Calculated properties

| Crystal | Space group | Case | Theory | Result |
|---|---|---|---|---|
| chalcopyrite BeGeAs2 | - | temperature: 300, grain: 20, mass of: Be, mass: 65.4 | Boltzmann equation in the hybrid HSE06, with Be's mass set to 65.4 | mean lattice thermal conductivity in grains of 20 nm at 300 K by the Boltzmann equation in HSE06, with one element's mass changed 7.49 W/(m K) |
| AgInTeS | I212121 | - | HSE | lattice thermal conductivity along a at 300 K by the Boltzmann equation in HSE06 0.87 W/(m K); lattice thermal conductivity along b at 300 K by the Boltzmann equation in HSE06 0.94 W/(m K); lattice thermal conductivity along c at 300 K by the Boltzmann equation in HSE06 0.93 W/(m K); free path beyond which half of the heat is carried at 300 K by the Boltzmann equation in HSE06 41.8 nm; mean lattice thermal conductivity with one isotope of each element at 300 K by the Boltzmann equation in HSE06 0.91 W/(m K); share of the heat-carrying phonons' scattering that is by four-phonon collisions at 300 K by the Boltzmann equation in HSE06 26.6 % |